Simulation summary

Calculations on the reaction O-AlMe(OiPr)* + N2O → O-Al(OMe)(OiPr)* + N2 (oxidant's insertion; following O-H* + AlMe2(OiPr) → O-AlMe(OiPr)* + CH4; the grafted Al is bonded to one O and one OH of the surface) on α-cristobalite SiO2(101) with 4.9 single silanols per nm² (1.63 nm² cell) with transition-state theory on RPBE//r2SCAN+rVV10 (remark: not checked against measurements) yield a log10 of the rate of crossing the barrier in s⁻¹ (from the gas at 1 Torr, per free site, 100 °C) of -24.0, a log10 of the rate of crossing the barrier in s⁻¹ (from the gas at 1 Torr, per free site, 200 °C) of -18.3, a log10 of the rate of crossing the barrier in s⁻¹ (from the gas at 1 Torr, per free site, 300 °C) of -14.6 and a log10 of the rate of crossing the barrier in s⁻¹ (from the gas at 1 Torr, per free site, 400 °C) of -12.0.